Calculated properties

gaseous AsCl2⁻, anion of: arsenic dichloride | ωB97M-V//ωB97X-D3(BJ) (remark: a ground state's spin is unsure) | spin multiplicity of the ground state 1
gaseous CS, name: carbon monosulfide | ωB97M-V//ωB97X-D3(BJ) | spin multiplicity of the ground state 1
gaseous Ti(NMe2)(OH)2⁻, anion of: (dimethylamido)dihydroxotitanium | ωB97M-V//ωB97X-D3(BJ) (remark: a ground state's spin is unsure) | spin multiplicity of the ground state 1
gaseous MoCl5(py), py: pyridine | ωB97M-V//PBE0-D3(BJ) | ground-state spin multiplicity 2
gaseous RhO2 | ωB97M-V//PBE0-D3(BJ) | ground-state spin multiplicity 2
gaseous NC4H8⁺, rearranged, cation of: the neutral radical of the pyrrolidino ligand | ωB97M-V//ωB97X-D3(BJ) | spin multiplicity of the ground state 1
gaseous B(OiPr), name: isopropoxoboron | ωB97M-V//ωB97X-D3(BJ) | spin multiplicity of the ground state 1
gaseous LaI2 | ωB97M-V//PBE0-D3(BJ) | ground-state spin multiplicity 2
gaseous VCl3(NCO)⁻, anion of: trichloro(isocyanato)vanadium | ωB97M-V//ωB97X-D3(BJ) | spin multiplicity of the ground state 3
gaseous Zr(NMe2)2 | ωB97M-V//PBE0-D3(BJ) (remark: spin-contaminated; a ground state's spin is unsure) | ground-state spin multiplicity 1
gaseous SnMe(OH), name: hydroxo(methyl)tin | ωB97M-V//ωB97X-D3(BJ) | spin multiplicity of the ground state 1
gaseous RuMe(CO)⁺, cation of: carbonyl(methyl)ruthenium | ωB97M-V//ωB97X-D3(BJ) | spin multiplicity of the ground state 3